formula; system; theory; remark; fraction of the surface covered by the molecules' van der Waals spheres; diameter of the widest opening [Å]; mean height of the molecules' top atoms above the surface [Å]
amorphous SiO2 with 4.1 OH/nm²; inhibitor layer of (dimethylamino)dimethyl(3,3,3-trifluoropropyl)silane (bound by SiMe2(C2H4CF3)(NMe2) + H* → SiC5H10F3* + C2H7N), 1.45 nm² periodic slab, molecular surface concentration 0.7 nm⁻²; r²SCAN+rVV10; "one patch of a glass that a learned potential made; the slab has a lower form"; 0.30; 7.9; 3.7